Calculated properties

isolated slab with 6 metal-atom layers built from bulk ferroelectric Pca21 HfO2 in the (001) orientation, polar axis c, with 4 H2O taken up on each face per 26 Å² cell, faces named by its polarization as cut | LDA on r2SCAN+rVV10 geometries (remark: not checked against measurements; the film left that phase as it relaxed, and what it became depends on the search; some molecules are loosely bound and turn easily; sensitive to the arrangement of H) | E_vac(P+ face) − E_vac(P− face) -1.58 eV